{"formula": "the gas-phase dissociative ionization e⁻ + Si(OH)4 → Si(OH)3 + OH⁺ + 2 e⁻", "xc": "r2SCAN-D4//ωB97X-D3(BJ)", "remark": "not checked against measurements", "thermochemical threshold at 0 K [eV]": 18.60}
{"formula": "amorphous HfO2 film surface with an areal OH density of 6.7/nm²", "case": "reaction [C5H7O2]* + HfCp(NMe2)3 → NMe2* + [C5H7O2]Hf(C5H5)(NMe2)2* (HfCp(NMe2)3 = (cyclopentadienyl)tris(dimethylamido)hafnium) at a full inhibitor layer of acetylacetone (enol) (bound by Hacac + OH* → C5H7O2* + H2O; 3.3 per nm²), supercell area of 1.19 nm²", "xc": "HSE06-D3(BJ)//r2SCAN+rVV10", "remark": "not checked against measurements; a higher saddle may lie on the way; from a constrained structure, not a true saddle; one patch of a glass that a learned potential made", "transition-state energy relative to the separated reactants [eV]": 1.57, "activation barrier from the adsorbed state [eV]": 2.34}
{"formula": "*SiH2F2 → *SiH2F + *F on t-MoSi2(112) (tetragonal phase, Si-terminated)", "xc": "rev-vdW-DF2", "remark": "not checked against measurements", "energy of reaction with all species adsorbed separately [eV]": -0.88}
{"formula": "surface reaction CH2N_ads → CH2_ads + N_ads on single-crystal Mo(321)", "xc": "rev-vdW-DF2", "remark": "this method missed its lab check", "Ea from the adsorbed reactant [eV]": 0.66}
{"formula": "uncovered (111) face of rhodium", "case": "N atom (in C2H6N; bonded to 2 C, and to 2 Rh of the surface) of the adsorbed product of the step Hf(NMe2)4 → Hf(NMe2)3* + NMe2*, coverage = 1.01/nm2", "xc": "PBEsol ΔSCF on r2SCAN+rVV10 geometries", "remark": "not checked against measurements; the product may have lower forms", "work-function-corrected N 1s BE shift (adsorbate-free surface Φ added) relative to N bonded to 2 C and Hf in gas-phase TDMAHf [eV]": 0.83}
{"formula": "Si(100)-(2×1), with one F on each dimer atom", "case": "surface F atom (bonded to Si, and to Hf of the adsorbate; level with the adsorbate-free surface's top heavy atom) beside intact adsorbed HfCl4, coverage 0.85 per nm²", "xc": "r2SCAN ΔSCF on r2SCAN+rVV10 geometries", "remark": "its lab check passed, but had no case like this; at best metastable, as a reacted form is lower", "F 1s binding energy (referenced to the vacuum level of the adsorbate-free surface, calibrated to one measured line) [eV]": 692.33}
{"formula": "gaseous GaCl2(OCH2CF3)⁺", "case": "doublet, cation of: dichloro(2,2,2-trifluoroethoxo)gallium", "xc": "ωB97X-D3(BJ)", "net Hirshfeld charge on the Ga atom [e]": 0.61, "Hirshfeld partial charge on each chlorine atom [e]": -0.06, "Hirshfeld charge on the 2,2,2-trifluoroethoxo ligand [e]": 0.52, "Hirshfeld spin population on the Ga atom": 0.01, "Hirshfeld spin density on each chlorine atom": 0.01, "Hirshfeld spin population on the 2,2,2-trifluoroethoxo ligand": 0.97}
{"formula": "aqueous [Zn(OH)4]²⁻ ion", "case": "tetrahedral shape, 2S + 1 = 1", "xc": "ωB97M-V/SMD//B3LYP-D4 with no outer waters", "highest occupied molecular orbital (HOMO) energy [eV]": -9.240, "LUMO energy (may be a diffuse state) [eV]": 1.025, "implicit-solvent free energy of solvation [kJ mol⁻¹]": -962.3, "dipole moment μ about the centre of mass [D]": 3.56}
{"formula": "Al(CH3)ClF on Al-terminated γ-TiAl(110)", "xc": "rev-vdW-DF2", "d_Al–Cl of the adsorbed species [Å]": 2.38, "d_Al–F of the adsorbed species [Å]": 1.87}
{"formula": "ThCr2Si2-type ScCo2Si2", "case": "structure optimized with r2SCAN", "xc": "PBEsol + Boltzmann transport with a constant mean free path", "remark": "not checked against measurements", "orbital MR (B ⊥ I, Bλ = 100 T nm, three-axis average) [%]": 0.54, "orbital MR (B ⊥ I, Bλ = 1000 T nm, three-axis average) [%]": 18, "relative resistivity change from orbital motion in a longitudinal magnetic field, averaged over three axes at Bℓ = 100 T nm [%]": 0.21, "relative resistivity change from orbital motion in a longitudinal magnetic field, averaged over three axes at Bℓ = 1000 T nm [%]": 9.7}
{"formula": "gas-phase electron-impact dissociative ionization e + FeBr(CO)3 → FeBr(CO)2⁺ + CO + 2e", "xc": "r2SCAN-D4//ωB97X-D3(BJ)", "remark": "not checked against measurements; a ground state's spin is unsure", "thermochemical threshold at 0 K [eV]": 9.54}
{"formula": "HfBe2 intermetallic", "sg": "No. 191", "xc": "LAK", "remark": "not checked against measurements; the lattice has imaginary phonons at 295 K in one or more functionals", "ballistic-limit conductance per cross-sectional area, current crossing the (0001) plane [×10¹⁵ S/m²]": 0.908, "ballistic-limit conductance per cross-sectional area, current crossing the (10-10) plane [×10¹⁵ S/m²]": 0.760, "ballistic-limit conductance per cross-sectional area, current crossing the (11-20) plane [×10¹⁵ S/m²]": 0.776, "ballistic-limit conductance per cross-sectional area, current crossing the (10-11) plane [×10¹⁵ S/m²]": 0.894, "ballistic conductance per area, mean over all planes [×10¹⁵ S/m²]": 0.843}
{"formula": "reaction Ir(acac)2* + H* → Ir(acac)* + Hacac* on Si-terminated IrSi(011) (axes b < a < c)", "case": "Hacac: acetylacetone (enol), acac: acetylacetonate", "xc": "harmonic transition-state theory on r2SCAN+rVV10//rev-vdW-DF2", "remark": "the same calculation in rev-vdW-DF2 missed its lab check on barriers; a much lower path may exist; only an estimate, as no saddle converged", "log10 of the forward rate constant in s⁻¹ at 200 °C, per site at unit coverages": -11.4, "log10 of the forward rate constant in s⁻¹ at 300 °C, per site at unit coverages": -7.4, "log10 of the forward rate constant in s⁻¹ at 400 °C, per site at unit coverages": -4.5, "lg(k_rev/s⁻¹) at 300 °C, site-normalised, unit coverages": -4.4}
{"formula": "amorphous indium gallium zinc oxide with an atomic ratio of In:Ga:Zn = 4:1:1", "case": "O atom (bonded to 3 In and 1 Zn at 2.10 to 2.34 Å), non-defective cell, melt-quench realization 4", "xc": "r2SCAN meta-GGA", "remark": "such values missed their lab check; a learned potential made the glass", "electric quadrupole coupling constant C_Q of the O-17 nucleus [MHz]": -4.23, "EFG asymmetry parameter η": 0.41}
{"formula": "Si–Ge bond oxidation in SiH2(GeH3)-GeH3 (SiGe model cluster) by aqueous HO2⁻", "case": "extra explicit H2O: 3, etchant: 1 mol/L, reaction type: multistep oxidation", "xc": "r2SCAN-D4/SMD//B3LYP-D4", "remark": "this method missed its lab check", "relative Gibbs energy of the pre-reactive complex (25 °C, separated reactants as zero) [kJ mol⁻¹]": 21.5, "free energy of the Si–O bond-forming transition state TS1 relative to the isolated reactants at 25 °C [kJ mol⁻¹]": 29.0, "Gibbs free energy of the intermediate (adduct) relative to the separated reactants at 25 °C [kJ mol⁻¹]": 13.0, "free energy of the second transition state (formation of the Ge-O bond with cleavage of the Si-Ge and O-O bonds) with respect to the isolated reactants at 25 °C [kJ mol⁻¹]": 18.7, "ΔG of the product complex vs. separated reactants (25 °C) [kJ mol⁻¹]": -409.3}
{"formula": "zirconium(III) nitride", "sg": "No. 225", "case": "C_i defect, most stable site, C takes a site of N and pushes that atom out, C next to 1 N, host N displaced off the lattice sites", "xc": "r2SCAN meta-GGA", "remark": "rough, from a coarse k-mesh", "trace of the relaxation volume tensor [Å3]": 11.4}
{"formula": "the gas-phase reaction Ru(C2H5)Cp(CO)2 → Ru(C2H5)Cp(CO) + CO", "xc": "a collision-limit estimate on ωB97M-V//PBE0-D3(BJ) with Lindemann falloff", "remark": "not checked against measurements; the bound may be far too high", "log10(k_max / s⁻¹) at 300 °C in 100 Pa N2, with k_max an upper bound on the rate constant": 5.5}
{"formula": "gas-phase dissociative electron attachment e⁻ + TiCl(OMe)3 → Ti(OMe)3⁻ + Cl", "xc": "r2SCAN-D4//ωB97X-D3(BJ)", "remark": "not checked against measurements", "thermochemical threshold at 0 K [eV]": 4.61}
{"formula": "gallium mononitride", "sg": "No. 186", "case": "wurtzite phase, sheared on the (0001) plane in the [1-100] direction at a fixed pressure of −2 GPa, remaining stresses relaxed, stress and strain measured from the hydrostatically loaded crystal", "xc": "RPBE", "true shear stress τ at γ = 1.4% [GPa]": 1.20, "true shear stress τ at γ = 3.5% [GPa]": 3.01, "true shear stress τ at γ = 7% [GPa]": 5.92, "true shear stress τ at γ = 10.5% [GPa]": 8.66, "true shear stress τ at γ = 14% [GPa]": 11.1, "true shear stress τ at γ = 17.5% [GPa]": 13.3}
{"formula": "oxygen vacancy in amorphous In–Ga–Zn–O (In:Ga:Zn = 3:2:1)", "case": "simulation cell of 174 atoms, sample ID 7, Fermi level at the conduction band bottom, energies vs. ½O2", "xc": "HISS", "remark": "a learned potential made the glass; not checked against measurements", "formation energy of the most stable site plus percolation barrier for migration, charge +2 [eV]": 4.34}
{"formula": "PbTa3S6", "sg": "P63/mcm", "case": "r2SCAN structure", "xc": "r2SCAN + spin-orbit coupling + Boltzmann transport with a constant mean free path", "remark": "not checked against measurements", "orbital MR (B ⊥ I, Bλ = 100 T nm, three-axis average) [%]": 2.3, "orbital MR (B ⊥ I, Bλ = 1000 T nm, three-axis average) [%]": 67, "relative resistivity change from orbital motion in a longitudinal magnetic field, averaged over three axes at Bℓ = 100 T nm [%]": 0.055, "relative resistivity change from orbital motion in a longitudinal magnetic field, averaged over three axes at Bℓ = 1000 T nm [%]": 0.53}
{"formula": "wurtzite Al0.67Sc0.33N(0001) film sandwiched between Ti-terminated TiN(111) electrodes under short-circuit conditions", "case": "8 cation planes thick, ordered alloy with zigzag chains of the rarer cation, rock-salt TiN strained to fit the film, abrupt single-domain model, with 1/3 N removed for each outermost cation at its top interface, polarized away from the top interface", "xc": "TASK on r2SCAN+rVV10 geometries", "remark": "the same calculation in HSE06 missed its lab check; the electrode is strained by up to 5.6%", "EC − EF at the interface that the polarisation points away from [eV]": 0.66, "n-type Schottky barrier with polarisation pointing towards the interface [eV]": 2.15, "Φp (P pointing away from the interface) [eV]": 3.37, "hole barrier Φh at the interface with positive bound polarization charge [eV]": 1.89}
{"formula": "Pt5Al3 intermetallic", "sg": "No. 55", "case": "after r2SCAN structural relaxation, unit cell with c < a < b", "xc": "r2SCAN + Boltzmann transport with a constant mean free path", "remark": "not checked against measurements", "orbital MR (B ⊥ I, Bλ = 100 T nm, three-axis average) [%]": 1.4, "orbital MR (B ⊥ I, Bλ = 1000 T nm, three-axis average) [%]": 39, "relative resistivity change from orbital motion in a longitudinal magnetic field, averaged over three axes at Bℓ = 100 T nm [%]": 0.49, "relative resistivity change from orbital motion in a longitudinal magnetic field, averaged over three axes at Bℓ = 1000 T nm [%]": 9.8}
{"formula": "gas-phase reaction SiH3(StBu) → SiH3(SH) + Me2C=CH2", "xc": "ωB97M-V//PBE0-D3(BJ)", "remark": "not checked against measurements", "298 K reaction enthalpy [kJ mol⁻¹]": 73.4, "G(products) − G(reactants) at 298 K and 1 bar [kJ mol⁻¹]": 21, "G(products) − G(reactants) at 500 K and 1 bar [kJ mol⁻¹]": -15, "G(products) − G(reactants) at 700 K and 1 bar [kJ mol⁻¹]": -50}
{"formula": "gaseous InF(OH)", "case": "name: fluoro(hydroxo)indium", "xc": "PBE0-D3(BJ)//ωB97X-D3(BJ)", "remark": "not checked against measurements", "vertical ionization potential [eV]": 9.35, "IE_ad [eV]": 8.35, "EA_v [eV]": 2.21, "EA_ad [eV]": 2.68, "vertical detachment energy of the anion [eV]": 3.03}
{"formula": "cubic indium sesquioxide", "case": "C_O defect, charge state +4, off-site C (interstitial–vacancy-like), free-carrier scattering neglected, defect concentration 1×10²⁰ cm⁻³", "xc": "r2SCAN + T-matrix and Boltzmann transport", "remark": "this method missed its lab check on dopants that give free carriers; the defect's scattering is probably a little low; the change in the bonds probably reaches beyond the atoms calculated; rough, as an atom is too loosely held to be harmonic", "lattice thermal conductivity κL at room temperature for a boundary mean free path of 20 nm [W/(m·K)]": 2.90, "lattice thermal conductivity κL at room temperature for a boundary mean free path of 100 nm [W/(m·K)]": 4.21, "lattice thermal conductivity κL at room temperature for a boundary mean free path of 1000 nm [W/(m·K)]": 6.58}
{"formula": "bare W(110)", "case": "HfCl4 adsorbed on a full inhibitor layer of acetylacetone (enol) (bound by Hacac → C5H7O2* + ½ H2; 2.7 per nm²), less one molecule per cell,, 1.48 nm² cell", "xc": "optB88-vdW//r2SCAN+rVV10", "remark": "not checked against measurements", "molecular ΔE_ads (negative for binding) [eV]": -2.60}
{"formula": "wurtzite ZnO doped with 8.33% Ca on the cation sites", "case": "(0001) thin film under -1% biaxial strain, one quasirandom Zn44Ca4O48 supercell", "xc": "DFT (PBEsol)", "remark": "not checked against measurements", "kt² [%]": 7.3}
{"formula": "melt-quenched amorphous InGaZnO4 (quench rate 3 K/ps)", "case": "Zn atom (bonded to 4 O; 2.50 Å from the defect) at interstitial H (charge -1; as a hydroxyl; nearest metals Zn at 2.5 Å, Ga at 2.7 Å, Ga at 2.8 Å, Zn at 2.8 Å and In at 2.9 Å)", "xc": "HSE06 on r2SCAN geometries", "remark": "such values missed their lab check; a learned potential made the glass; metals trap two of the electrons, and in HSE06 such forms are almost never as stable as charge +1", "⁶⁷Zn NQCC (C_Q) [MHz]": 28.2}
{"formula": "CH3NC(CH3)NCH2(ads) → CH3NC(CH3)NCH(ads) + H(ads) on RhAl(110) with mixed Al/Rh termination", "xc": "rev-vdW-DF2", "TS C···H distance (bond cleavage) [Å]": 1.58, "magnitude of the imaginary vibrational wavenumber at the saddle point, slab kept rigid [1/cm]": 760, "net adsorbate charge at the transition state from Bader analysis [e]": -0.95, "ZPE(TS) − ZPE(reactant state) [eV]": -0.15}
{"formula": "the reaction Ni(CH2CHCH2)Cp(g) + SiH4(g) → NiSi(s) + CpH(g) + CH3CHCH2(g) + H2(g)", "xc": "ωB97M(2) with measured sublimation enthalpies and rev-vdW-DF2's formation energy of the solid", "remark": "the same calculation in ωB97M-V missed its lab check", "enthalpy of reaction at 298 K [eV]": -0.77}
{"formula": "otherwise H-saturated 4H-SiC(11-20)", "case": "reaction BH2* → BH* + H* (decomposition of an adsorbed fragment; the group's H moves to a surface C atom that is bonded to its site) at two bonded surface atoms (Si-BH2 and bare C), surface supercell of 1.07 nm²", "xc": "transition-state theory on rev-vdW-DF2//r2SCAN+rVV10", "remark": "r2SCAN+rVV10 missed its lab check on barriers; other bonds change too; the surface rearranged as it relaxed", "base-10 logarithm of the rate constant (s⁻¹) at 1100 °C, with the start of the path as the reference state": 6.5, "base-10 logarithm of the rate constant (s⁻¹) at 1350 °C, with the start of the path as the reference state": 7.5, "base-10 logarithm of the rate constant (s⁻¹) at 1600 °C, with the start of the path as the reference state": 8.3}